Computed values

r2SCAN meta-GGA gives a Sc$_{4}$V$_{2}$O$_{9}$(11-20) slab (P-3c1, #165) a surface energy of 1.47 J/m2.
r2SCAN meta-GGA gives V$_{2}$BC (Cmcm, #63) a density of 5.69 g/cm³, an energy above competing phases of 46 meV/atom, a cohesive energy of 6.51 eV/atom and a states at Fermi level of 0.49 per eV per atom.
HSE06 hybrid DFT predicts that MnSbO$_{4}$ (P2$_{1}$/c, #14) has a theoretical band gap of 1.83 eV.
r2SCAN meta-GGA predicts that the (001) surface of Pt2Ge (I4/mmm) has a surface energy of 1.20 J/m2.
r2SCAN meta-GGA predicts that Pd$_{3}$Bi$_{2}$S$_{2}$ (I2$_{1}$3, #199) has a width of the hyperbolic range of photon energy of 0.00 eV, a chroma C* of 1, a lightness L* of 75.7, a redness a* of 1, a yellowness b* of 0.0 and a least plasma energy over polarisations of 3.38 eV.
r2SCAN meta-GGA predicts that a B2 MgAg(211) slab (Pm-3m, #221) has a surface energy of 1.07 J/m2.
r2SCAN+rVV10 predicts that an InGaAsP(102) slab (I2$_{1}$2$_{1}$2$_{1}$, #24) has a surface energy of 0.83 J/m2.
HSE06 with independent particles, at long wavelengths gives Ga2Se5 (C2/m) a long-wave birefringence by independent particles on HSE06's bands of 0.851 and a long-wave refractive index by independent particles on HSE06's bands of 2.89.